Calculations on a Zr atom (in C7H13N2Zr; bonded to 2 N and 5 C, and to O of the surface) of the adsorbed product of the step O-Zr(C5H5)(NMe2)2* + NH3 → O-Zr(C5H5)(NH2)(NMe2)* + HNMe2 (earlier: ZrCp(NMe2)3 binds at O-H and loses NMe2 as HNMe2) on OH-terminated α-cristobalite SiO₂(101) bearing 4.9 single Si–OH groups per square nanometer (adsorbed at a surface density of 0.61 × 10¹⁴ per cm²) with r²SCAN ΔSCF on r²SCAN+rVV10 geometries (remark: its lab check passed, but had no case like this; its calibration, in a metal, may not carry over; the product may have lower forms; less sure for a transition metal in a compound) yield a binding energy Eb of the zirconium 3d5/2 level with respect to the vacuum level of the surface without adsorbates (calibrated to one measured line) of 186.51 eV. Calculations on Sn₇Os₃ (Im-3m) (cell and coordinates from the r²SCAN meta-GGA) with r²SCAN + Boltzmann transport with a constant mean free path (remark: this method missed its lab check) yield a normal Hall coefficient at 295 K (low field, negative for n-type conduction) of 10.6 ×10⁻¹⁰ m³/C.